First-principles data

Calculations on TaCu$_{3}$Te$_{2}$Se$_{2}$ (Cmm2) with r2SCAN+rVV10 yield a bulk modulus K of 40 GPa.
With r2SCAN, we obtain for PtRh$_{2}$Ti$_{3}$ (P4/mmm) a bulk modulus K of 197 GPa.
With r2SCAN, we obtain for Sr2PdAl6 (P-3m1) a bulk modulus K of 61 GPa.
With r2SCAN, we obtain for FeCo$_{3}$S$_{4}$ (P$\bar{4}$3m) a bulk modulus K of 45 GPa.
With r2SCAN, we obtain for InNi$_{4}$Ca (F$\bar{4}$3m) a bulk modulus K of 126 GPa.
With r2SCAN, we obtain for Zr3IrS (Cmcm) a bulk modulus K of 140 GPa.
Calculations on Ni$_{2}$Y$_{3}$Ge$_{2}$ (Immm) with r2SCAN yield a bulk modulus K of 92 GPa.
With r2SCAN, we obtain for CuPtTiMg (F$\bar{4}$3m) a bulk modulus K of 144 GPa.